Simulation summary

Within LDA on r²SCAN+rVV10 geometries, a free-standing (100) film of 2 cation layers cut from polar orthorhombic (Pca21) HfO2 (polar axis c, with 2 H2O taken up on each face per 25 Å² cell) (remark: not checked against measurements) is found to have an excess energy over the bulk monoclinic (P21/c) polymorph and free H₂O molecules at 0 K of -336.0 meV per cation and a relative energy of the parent bulk polymorph, referenced to bulk monoclinic P21/c of 48.6 meV per cation. Within PBE0-D3(BJ), the gas-phase reaction AsMe2(OEt) → AsMe2 + OEt (remark: not checked against measurements) is found to have a bond-breaking enthalpy at 298 K of 281.1 kJ mol⁻¹ and an entropy change of the reaction at 298 K and 1 bar of 187 J/(mol K). A surface Zn atom (bonded to 3 O, and to O of the adsorbate; 1.6 Å below the adsorbate-free surface's top heavy atom) beside intact adsorbed W(CO)6 on bare amorphous InGaZnO4 (coverage 0.86 per nm²) was studied in HSE06 ΔSCF on r²SCAN+rVV10 geometries (remark: its lab check passed, but had no case like this; one small patch, and a learned potential made the glass; a bond of the surface opens), where its Zn 2p3/2 binding energy shift relative to the substrate peak equals 0.31 eV. Zr₂Si (#140) (0.2 atomic percent excess silicon) was studied in PBEsol + dilute-defect thermodynamics (remark: the same calculation in r2SCAN missed its lab check on diffusion in compounds), where its in-plane (⟂ c) effective diffusion activation energy at 300 °C, Zr vacancy mechanism, including formation and migration terms equals 4.71 eV.